cubic TlRhRuTi in F-43m was studied in MS2, where its average DOS within approximately ±0.2 eV of the Fermi level equals 0.186 states/eV per atom and its mean Fermi velocity ⟨vF⟩ equals 2.975 10⁵ m/s.

Within rVV10, tetragonal SnCu5Mg in P4/mmm is found to have a frequency of the lowest Γ-point optical mode (negative values denote imaginary frequencies) of 72.97 cm⁻¹.